Simulation summary

Calculations on Cs3NaTc2O8 (C2/m) with r2SCAN yield a mean electron effective mass of 14.00 m_e.
Calculations on Ti3O(PO4)3 (P21/m) with r2SCAN+U yield a mean electron effective mass of 8.60 m_e.
Calculations on Zr6CI12 (R-3) with r2SCAN+rVV10 yield a mean electron effective mass of 1.80 m_e.
Calculations on Rb2AgHCl6 (P21/c) with r2SCAN+rVV10 yield a mean electron effective mass of 2.50 m_e.
With r2SCAN+U+rVV10, we obtain for Rb3NaMn2Br8 (P-3m1) a mean electron effective mass of 0.48 m_e.
With r2SCAN, we obtain for barium zincate (Cmcm) a mean electron effective mass of 0.37 m_e.
Calculations on Na2PuGeSe4 (P2/m) with r2SCAN+rVV10 yield a mean electron effective mass of 17.00 m_e.
Calculations on rubidium tetrathiomolybdate (Pnma) with r2SCAN+rVV10 yield a mean electron effective mass of 1.20 m_e.
With r2SCAN, we obtain for LiScCr2O8 (I-4m2) a mean electron effective mass of 1.10 m_e.
With r2SCAN, we obtain for Sr3AlN3 (P63/m) a mean electron effective mass of 0.25 m_e.
With r2SCAN, we obtain for Bi2Au5F21 (P-1) a mean electron effective mass of 2.60 m_e.
Calculations on Li2Ag2MgF6 (C2/m) with r2SCAN yield a mean electron effective mass of 0.72 m_e.
With r2SCAN+rVV10, we obtain for Rb2PtI2Cl4 (I4/mmm) a mean electron effective mass of 0.34 m_e.
Calculations on KSc(SO4)2 (C2/m) with r2SCAN yield a mean electron effective mass of 3.60 m_e.
With r2SCAN+U, we obtain for PbV6O11 (Cc) a mean electron effective mass of 13.00 m_e.
Calculations on CdMnIn4Se8 (P-4) with r2SCAN+rVV10 yield a mean electron effective mass of 0.18 m_e.
Calculations on Mg3FeO4 (Fmmm) with r2SCAN+U yield a mean electron effective mass of 1.60 m_e.
Calculations on Tl3La2TmS6 (C2/m) with r2SCAN+rVV10 yield a mean electron effective mass of 0.86 m_e.
With r2SCAN+U+rVV10, we obtain for K3Mn2Cl7 (I4/mmm) a mean electron effective mass of 4.00 m_e.
Calculations on ErTmO2S (P3m1) with r2SCAN yield a mean electron effective mass of 0.67 m_e.
Calculations on Eu2MnH6 (Fm-3m) with r2SCAN yield a mean electron effective mass of 4.60 m_e.
Calculations on Ca2AuP (Fm-3m) with r2SCAN yield a mean electron effective mass of 0.18 m_e.
Calculations on BaCaGa4O8 (P-31m) with r2SCAN yield a mean electron effective mass of 0.37 m_e.
Calculations on Y6PdBr10 (P-1) with r2SCAN+rVV10 yield a mean electron effective mass of 0.66 m_e.
With r2SCAN+rVV10, we obtain for PtS2 (R-3m) a mean electron effective mass of 0.51 m_e.
With r2SCAN, we obtain for neodymium oxybromide (P4/nmm) a mean electron effective mass of 0.96 m_e.
With r2SCAN, we obtain for LiSrP (P63/mmc) a mean electron effective mass of 0.49 m_e.
Calculations on C6H12O2N2 (P-1) with r2SCAN+rVV10 yield a mean electron effective mass of 1.20 m_e.
Calculations on Ca4MnFe3O10 (P21/c) with r2SCAN+U yield a mean electron effective mass of 0.70 m_e.
With r2SCAN+rVV10, we obtain for RbCuScBr6 (P1) a mean electron effective mass of 29.00 m_e.
With r2SCAN+rVV10, we obtain for Na2LiBi (P63/mmc) a mean electron effective mass of 0.09 m_e.
Calculations on Rb2CoAgH6 (P-3m1) with r2SCAN yield a mean electron effective mass of 1.00 m_e.